HSE06 ΔSCF on r2SCAN+rVV10 geometries run on a-SiO2 with OH coverage of 4.1 nm⁻², N atom (in a molecule with no bond to the surface; bonded to H, C and Si; accepting an H bond from O) of intact adsorbed SiH2(NHtBu)2, adsorbed at a surface density of 0.69 × 10¹⁴ per cm² (remark: not checked against measurements; one small patch, and a learned potential made the glass; the surface is metastable, as it has a lower form) finished: core-level N 1s binding-energy shift (relative to N bonded to H, C and Si in gaseous SiH2(NHtBu)2) = 0.43 eV
HSE06 on r2SCAN geometries run on diamond-structure Ge (Fd-3m) in which Bi replaces 1.56% of the atoms (N_Bi = 6.8×10²⁰ cm⁻³), periodic charge-neutral doping, pristine r2SCAN lattice constants, SOC not included, using the L-valley conduction band edge (remark: this method missed its lab check; the band edge that is followed isn't the host's outermost in this method) finished: theoretical doping-induced band gap change between the host-like band edges = -0.059 eV
r2SCAN-D4//ωB97X-D3(BJ) run on gas-phase dissociative electron attachment e⁻ + SiCl3(OMe) → SiCl3 + OCH3⁻ (remark: not checked against measurements) finished: minimum energy thermochemically required for the reaction at 0 K = 3.27 eV
HSE06 on r2SCAN geometries run on reduced-density amorphous InGaZnO4 (ρ = 5.53 g cm⁻³), In atom (bonded to 4 O; to 5 O without the defect; 2.47 Å from the defect) at an O vacancy holding one H (charge -1; as H on metal; the missing O was bonded to 1 In, 2 Ga and 1 Zn; nearest metals Ga at 1.8 Å, In at 2.5 Å, Ga at 2.5 Å, Zn at 2.7 Å and Zn at 2.9 Å) (remark: such values missed their lab check, which had only other elements; a learned potential made the glass; it may ionize in a larger cell; metals trap two of the electrons, and in HSE06 such forms are almost never as stable as charge +1; includes a lasting rearrangement of the glass) finished: ¹¹⁵In NMR quadrupolar coupling parameter C_Q = -249 MHz
PBEsol on rescaled r2SCAN geometries run on RuAl [Pm-3m], C trapped at a vacancy of Ru, C next to 2 Al and 3 Ru, including the vacancy's formation, C taken from diamond, removed Ru referred to the pure element (remark: not checked against measurements; a site further from the vacancy may bind it more) finished: solution energy E_sol excluding zero-point energy = 3.04 eV
PBEsol run on α-Al2O3 [R-3c], Mg-on-Al substitution, charge state -1 finished: shortest Mg–O distance around Mg (×3) = 1.95 Å, Mg–O stretching force constant for the 3 nearest O neighbors = 6.6 eV/Å², distance from Mg to each of its 4th through 6th closest O neighbors = 2.09 Å, bond-stretching force constant k between Mg and its 4th through 6th closest O atoms = 1.7 eV/Å²
PBEsol ΔSCF on r2SCAN+rVV10 geometries run on bare Mo(110), surface Mo atom (bonded to 10 Mo, and to 2 C of the adsorbate; 0.1 Å above the adsorbate-free surface's top heavy atom; one of 2 alike) beside intact adsorbed hexafluoroacetylacetone (enol), coverage 0.89 per nm² (remark: its lab check passed, but had no case like this) finished: binding energy E_b of the molybdenum 3d5/2 level with respect to the Fermi energy after calibration to one experimental line = 227.64 eV, Mo 3d5/2 BE shift from the substrate signal = -0.26 eV
optB88-vdW//rev-vdW-DF2 run on PH2* dissociation to PH* + H* at the (111) surface of rhodium (remark: not checked against measurements) finished: reaction energy at infinite separation of the adsorbed species = -0.60 eV
r2SCAN-D4//ωB97X-D3(BJ) run on gas-phase dissociation Mo(EtCp)(NO) → Mo(EtCp) + NO (remark: not checked against measurements; a ground state's spin is unsure) finished: bond dissociation energy D_0 = 3.85 eV
HSE06-D3(BJ)//r2SCAN+rVV10 with a CCSD(T) cluster correction run on Cl/Si(111), reaction GeCl2(g) + Cl* → GeCl3* (insertion in a surface bond) at a surface Si atom, calculated in a cell of 1.15 square nanometers (remark: not checked against measurements) finished: reactant adsorption energy (negative if bound) = -0.36 eV, reaction energy ΔE (separated reactants → product) = 0.44 eV
r2SCAN run on interstitial H near the interface of SiO2 on the polar faces of 4H-SiC, 7.0 Å into the 4H-SiC from interface 2, the C face, (000-1), of 4H-SiC against SiO2, bonded to 1 C + 1 Si at charge +1, bonded to 4 Si at charge -1, Fermi level at the VBM of 4H-SiC, against H2 molecules (remark: one site in one model; not checked against measurements) finished: formation energy of the +1 charge state = 0.99 eV, formation energy of the 0 charge state = 3.03 eV, formation energy of the -1 charge state = 3.78 eV
r2SCAN+rVV10 run on wurtzite Ga0.75Sc0.25N with Y on 12.5% of the cation sites, stress-free, one quasi-random Ga30Sc12Y6N48 cell, uniform polarization reversal through the layered hexagonal structure (remark: not checked against measurements) finished: polarization switching barrier = 188.6 meV per formula unit, E_reversed − E_initial (dopants fixed in place) = 4.2 meV per formula unit
rev-vdW-DF2 run on 5-layer stack of WSe2 in AbA BcB CaC AcA CbC stacking, stacking listed bottom to top, anions in uppercase (remark: not checked against measurements) finished: interlayer distance between the facing atomic planes of layers 1 and 2 from the bottom = 3.185 Å, interlayer distance between the facing atomic planes of layers 2 and 3 from the bottom = 3.185 Å, interlayer distance between the facing atomic planes of layers 3 and 4 from the bottom = 3.178 Å, interlayer distance between the facing atomic planes of layers 4 and 5 from the bottom = 3.186 Å
B2GP-PLYP-D3(BJ)//ωB97X-D3(BJ) run on gaseous NEt2, name: diethylaminyl radical finished: adiabatic electron affinity (EA_a) = 0.67 eV
r2SCAN run on beta-Si3N4 [P6_3/m], O-on-N substitution paired with a Si-on-N antisite defect, charge -1, C1 symmetry, atom: the defect's O, with 2 Si as neighbours finished: Einstein wavenumber ν̃_E in the stiffest direction with the remaining atoms held fixed = 973 cm-1, single-atom vibrational frequency along the axis of intermediate stiffness with all other atoms frozen = 453 cm-1, Einstein wavenumber along the softest principal axis (all other atoms fixed) = 344 cm-1
r2SCAN with HSE06 band edges run on α-Ge, K on a lattice site (remark: a further charge may be stable; a charge may not be stable; this method missed its lab check) finished: minimum stable charge state = -3 e
ωB97X-D3(BJ) run on gas-phase oxidative insertion of Ir(Me-amd)(CO) into NH3 to form IrH(Me-amd)(NH2)(CO), Me-amd: N,N'-dimethylacetamidinate finished: partial charge on the product's iridium atom (Hirshfeld scheme) = 0.21 e
r2SCAN run on InGaZnO4 (R3m) with Nb on 6.25% of the Zn sites (7.7×10²⁰ cm⁻³), crystal with Ga and Zn in separate layers, periodic array of neutral dopants, at the undoped r2SCAN lattice, no spin-orbit coupling (remark: not checked against measurements; dopant states pin the Fermi level, so the carrier count is an estimate) finished: impurity scattering potential for electrons (rms matrix element times cell volume) at q = 0.60 Å⁻¹ and 1.09 eV from the conduction band edge = 14 eV Å³
ωB97M-V/SMD//B3LYP-D4 run on 2nd intermediate in Si-Ge cleavage with OH⁻(aq) as the etching species and the Si(OH)3-GeH3 cluster standing in for SiGe, 3 further explicit waters, etchant at 1 mol/L, associative path; at this point: with the bond broken and a new group on the center finished: central Si atomic charge (IAO) = 1.93 e, net atomic charge of the leaving Ge from IAO population analysis = -0.38 e
HSE06 + Boltzmann transport with a constant mean free path run on TiOsGe [Ima2], r²SCAN meta-GGA geometry, axes labelled b, a, c from longest to shortest (remark: not checked against measurements) finished: orbital contribution to the transverse MR ratio (3-axis avg., B·λ = 100 T·nm) = 1.7 %, orbital contribution to the transverse MR ratio (3-axis avg., B·λ = 1000 T·nm) = 59 %, relative resistivity change from orbital motion in a longitudinal magnetic field, averaged over three axes at Bℓ = 100 T nm = 0.43 %, relative resistivity change from orbital motion in a longitudinal magnetic field, averaged over three axes at Bℓ = 1000 T nm = 8.5 %
r2SCAN run on interstitial F at the coincidence interface of Si-terminated CoSi2(111) with bcc Ta(110), most stable site, one solute atom per 1.22 nm², matched at 5:8 surface cells, rotated by 24.7°, Ta strained by 0.5% and -1.5% (remark: an idealized interface, with no sites tried inside the Ta) finished: smallest F-Ta spacing around the F solute = 2.05 Å, smallest F-Si spacing around the F solute = 2.82 Å, q_Bader of the F solute = -0.86 e, fluorine solute atomic volume from Voronoi analysis = 12.5 Å3
transition-state theory on r2SCAN+rVV10 run on TiN(111) terminated by a full O overlayer where the next N plane would sit, with one H per three O, tetrakis(dimethylamido)hafnium adsorbed on a full inhibitor layer of trimethoxy(propyl)silane (bound by Si(nPr)(OMe)3 + H* → SiC5H13O2* + CH4O; 1.8 per nm²), surface cell area 1.62 nm², p = 10 Pa (remark: not checked against measurements; with estimated vibrations) finished: log10(equilibrium coverage) of the molecularly adsorbed species at 250 °C, as a fraction of sites and with reactions neglected = -6.6
rev-vdW-DF2 on r2SCAN+rVV10 geometries run on single Ca atom on freestanding pristine monolayer WS2 in the 1H phase (remark: not checked against measurements; assumes that the spin changes freely) finished: E_b for penetration through the sheet, from the landing site = 7.22 eV
B2GP-PLYP-D3(BJ)//ωB97X-D3(BJ) run on ionizing collision of an electron with a free CoI(CO)3 molecule producing Co(CO)3 + I⁺ + 2e (remark: not checked against measurements; includes a large, rough spin-orbit shift; a ground state's spin is unsure; spin-contaminated) finished: minimum energy thermochemically required for the reaction at 0 K = 12.96 eV
B3LYP-D4/C-PCM with 12 explicit outer waters run on [Sn(C2H3O2)(H2O)3]+ in aqueous media, seesaw, singlet, ligand bound by 1 carboxyl O; ligand, in any protonation state: acetate finished: average bond distance between Sn and the carboxyl O of the ligand = 2.352 Å, d_avg(Sn–OH₂) = 2.361 Å, count of donated hydrogen bonds to outer-sphere water = 5, H-bond count with outer waters (solute as acceptor) = 5
r2SCAN+rVV10 run on zinc blende AlN, unstrained finished: a = 4.365 Å
r2SCAN+rVV10 run on Cu(111) (clean surface), reaction HfCl4 → HfCl3* + Cl* at a full inhibitor layer of pyrrole (bound by pyrrole → C4H4N* + ½ H2; 4.0 per nm²), cell footprint 1.48 nm² (remark: not checked against measurements; an unconfirmed saddle; the inhibitors move aside, over an unknown barrier) finished: transition-state energy relative to the separated reactants = -0.68 eV, barrier height measured from the adsorbed state = 0.53 eV, ΔE_TS = E_TS(with inhibitor) − E_TS(without inhibitor), best site on each surface = 0.43 eV
r2SCAN run on rutile SnO2 [P4_2/mnm], In-on-Sn substitution paired with a H interstitial defect, charge 0, atom: In with 6 O at 2.09 to 2.29 Å, part of the defect finished: ground-state partial charge on indium from Bader analysis = 2.00 e
transition-state theory on r2SCAN+rVV10 (no better than guessing on published processes) run on pristine TiN(100) compared to amorphous Si3N4 bearing NH2 (4.3 nm⁻²) and NH (4.3 nm⁻²), initial uptake of RuO4 after the inhibitor pivalic acid (100 Pa; a layer with a one-molecule gap in each cell wherever it stays), precursor partial pressure 10 Pa (remark: this method missed its lab check on sticking probabilities; first steps on ideal surfaces, not a film's selectivity; one patch of a glass that a learned potential made; the slab has a lower form; this approach missed its lab check on selectivity; uptake on Si3N4 is rough; uptake on TiN(100) is rough) finished: decimal log of the ratio of uptake rates on TiN(100) and on Si3N4 at 150 °C = 9.9, decimal log of the ratio of uptake rates on TiN(100) and on Si3N4 at 250 °C = 8.7, decimal log of the ratio of uptake rates on TiN(100) and on Si3N4 at 350 °C = 7.9
ωB97X-D3(BJ) run on gaseous RuF4⁻, quartet, anion of: ruthenium tetrafluoride finished: q_Hirshfeld(Ru) = 0.50 e, Hirshfeld charge q(F) per atom = -0.38 e, Hirshfeld spin population ρ_spin(Ru) = 2.49, integrated spin density on each F atom (Hirshfeld partitioning) = 0.13
r2SCAN run on Al3Y [P6_3/mmc], vacancy on the Al sublattice (remark: this method missed its lab check on diffusion in compounds) finished: effective formation energy at 300 °C and exact stoichiometry = 1.63 eV
PBEsol on r2SCAN+rVV10 geometries run on freestanding (010)-oriented Hf0.5Zr0.5O2 thin film 6 cation layers thick, cut from the ferroelectric orthorhombic Pca2_1 phase, polar along c, Hf and Zr ordered in alternate layers, after adsorption of 2 HF on each face of the 27 Å² cell (remark: not checked against measurements) finished: γ_surf (mean of both faces, relative to the crystal and free HF at 0 K) = -0.86 J m-2, relative energy ΔE taking the bulk m-phase (P21/c) and isolated HF at 0 K as zero = -182.1 meV per cation, parent-crystal ΔE vs. bulk monoclinic (P21/c) = 55.2 meV per cation, binding energy per adsorbed HF relative to the pristine film (negative for favorable binding) = -2.208 eV